| Compound | Space group | System | experiment | Method | Remark | CBM effective mass [m_e] |
|---|---|---|---|---|---|---|
| C28H12F4N4O2S2 | P-1 | at 1 GPa | - | HSEsol | doubtful | 1.80 |
| triclinic ordered BeSn0.5Ge0.5P0.5As1.5 | P1, #1 | at p = 1 GPa | - | GLLB-SC | - | 0.33 |
| triclinic C4H4N2O3 | P-1, #2 | - | - | r²SCAN+D4 | - | 2.44 |
| SrGeH6 | Fm-3m | - | - | rev-vdW-DF2 | - | 0.37 |
| tetragonal AlTlAgKS4 | I-4, #82 | - | - | WC | - | 0.26 |
| monoclinic ordered Mg0.8Zn0.2Se0.2Te0.8 | Cm, #8 | under biaxial strain of +2.25% in the (001) plane, other dimensions fixed | - | LDA | - | 0.14 |
| tetragonal TiCa2O4 | P4122, #91 | - | - | N12 | - | 1.63 |
| C2H2N6O4 | P21/c | at 4 GPa | - | EV93 | doubtful | 5.66 |
| tetragonal TaTiVO6 | P42nm, #102 | - | - | r²SCAN | - | 1.98 |
| tetragonal In2B3N5 | I-4m2, #119 | at p = 8 GPa | - | r²SCAN | - | 0.25 |
| AlAs | - | - | electron mass 0.71 m_e (zinc blende, density-of-states) | SCAN | - | 0.31 |
| fcc Ar | Fm-3m, #225 | - | electron mass 0.45 m_e (solid, from Wannier series of methyl iodide impurity, impurity absorption spectra) | HSE12 | - | 0.56 |